{"formula": "orthorhombic VMgNaO4", "sg": "Cmcm, #63", "xc": "r2SCAN", "formation energy [eV per atom]": -2.7}
{"formula": "Rb2Pb(SeO3)2", "sg": "R-3m", "xc": "r²SCAN+rVV10", "formation energy [eV per atom]": -1.4}
{"formula": "orthorhombic Cu4Sr3Ge4", "sg": "Immm, #71", "xc": "r2SCAN", "formation energy [eV per atom]": -0.4}
{"formula": "cubic BiLi3", "xc": "HSEsol", "formation energy [eV per atom]": -0.6, "experiment": "formation enthalpy = -234 kJ/mol"}
{"formula": "monoclinic HgCu2GeSe2S2", "sg": "C2, #5", "xc": "r²SCAN+rVV10", "formation energy [eV per atom]": -0.3}
{"formula": "cubic AlNaK2F6", "sg": "Fm-3m, #225", "xc": "r2SCAN", "formation energy [eV per atom]": -3.5}
{"formula": "cubic AuPtTi6", "sg": "Pm-3, #200", "xc": "r2SCAN", "formation energy [eV per atom]": -0.5}
{"formula": "rhombohedral ordered Hg0.2Cd0.8Te", "sg": "R3m, #160", "xc": "r²SCAN+rVV10", "formation energy [eV per atom]": -0.4}